compound & case & method & remark & result \\
\hline
O vacancy with one H inside, in amorphous InSiO (cation ratio In:Si = 14:1) & avg. over sites & DFT (r2SCAN) & a learned potential made the glass; not checked against measurements; in r2SCAN it would probably ionise first at some sites & lowest single-hop barrier from metal-bound H to hydroxyl, charge state +1 1.05 eV; lowest barrier for a single H hop between metal atoms, charge state +1 1.56 eV \\
molecular O$_2$ interstitial defect in low-density a-InGaZnO$_4$ (5.53 g/cc) & mean over sites next to voids & DFT (r2SCAN) & a learned potential made the glass; not checked against measurements; it may sooner change its charge at most sites; a lower hop is often missed; one hop doesn't show how mobile it is & smallest site-to-site hopping barrier of O$_2$ (one hop, charge 0) 1.43 eV \\
F interstitial in amorphous In-Ga-Zn-O (In:Ga:Zn = 3:1:1) & avg. over sites & HISS & a learned potential made the glass; not checked against measurements; a lower hop is often missed; one hop doesn't show how mobile it is & minimum migration barrier for a single F hop in the -1 charge state 0.96 eV \\
O vacancy with one H inside, in amorphous InMgO (cation ratio In:Mg = 5:1) & avg. over sites & HISS & a learned potential made the glass; not checked against measurements & lowest single-hop barrier from metal-bound H to hydroxyl, charge state +1 1.34 eV \\
an interstitial N2 molecule in amorphous In-Ga-Zn oxide (In:Ga:Zn = 5:1:3) & mean over sites beside voids & hybrid DFT (HSE06) & a learned potential made the glass; not checked against measurements; a lower hop is often missed; one hop doesn't show how mobile it is & smallest site-to-site hopping barrier of N$_2$ (one hop, charge 0) 1.40 eV \\
interstitial F in amorphous In-Ga-Zn oxide (In:Ga:Zn = 1:4:1) & mean over sites & HISS & a learned potential made the glass; not checked against measurements; a lower hop is often missed; one hop doesn't show how mobile it is & minimum migration barrier for a single F hop in the -1 charge state 1.17 eV \\
O$_2$ molecule at an interstitial site in amorphous InGaZnO with an In:Ga:Zn ratio of 3:2:1 & mean over sites next to voids & hybrid DFT (HSE06) & a learned potential made the glass; not checked against measurements; it may sooner change its charge at most sites; a lower hop is often missed; one hop doesn't show how mobile it is; the sites that gave a value needn't be typical & smallest site-to-site hopping barrier of O$_2$ (one hop, charge 0) 1.93 eV \\
chlorine-on-oxygen substitutional defect in In$_2$O$_3$ (amorphous) & avg. over sites & DD-PBE0 & a learned potential made the glass; not checked against measurements; a lower hop is often missed; one hop doesn't show how mobile it is & minimum migration barrier for a single Cl hop in the +1 charge state 1.11 eV \\